We ran PET-MAD-S 1.6+D3(BJ) (machine-learned potential) on hexagonal FrLaS2 [P63/mmc] and found that its Voigt–Reuss–Hill shear modulus is 20.40 GPa, its E_Hill is 52.10 GPa, its elastic stiffness coefficient c11 is 75.04 GPa, its elastic stiffness coefficient c12 is 25.34 GPa, its elastic stiffness coefficient c13 is 22.12 GPa and its elastic stiffness coefficient c33 is 62.50 GPa.